Simulation summary

hydroxylated monoclinic HfO2(-111), with 2.3 terminal OH and 2.3 bridging OH per nm², N atom (in C12H29N3Ta; bonded to 2 C and Ta, and to Hf of the surface) of the adsorbed product of the step O-H* + Ta(NtBu)(NEt2)3 → O-Ta(NtBu)(NEt2)2* + HNEt2, coverage 0.76 per nm² by PBEsol ΔSCF on r2SCAN+rVV10 geometries (remark: not checked against measurements; the product may have lower forms) → core-level N 1s binding-energy shift (relative to N bonded to 2 C and Ta in gaseous Ta(NtBu)(NEt2)3) 0.10 eV
F/AlN(0001) at θ = 0.75 F per surface Al, N atom (bonded to 3 H, and to Al of the surface; donating 3 H bonds to F) of intact adsorbed NH3, at a coverage of 1.00/nm² by r2SCAN ΔSCF on r2SCAN+rVV10 geometries (remark: not checked against measurements; the slab has an unscreened polarization field; a bond of the surface opens) → core-level N 1s binding-energy shift (relative to N bonded to 3 H in gaseous NH3) 0.94 eV, initial-state part of the N 1s shift (relative to N bonded to 3 H in gaseous NH3) 2.75 eV, final-state (screening) part of the N 1s shift (relative to N bonded to 3 H in gaseous NH3) -1.81 eV